First-principles data

Within optB88-vdW, the (100) face of ordered In0.4Ga0.2Al0.4As (C2, No. 5) (d_slab = 18.5 Å) (remark: doubtful: it includes the strain energy of another functional's geometry) is found to have a γ_surf of 0.9 J/m2.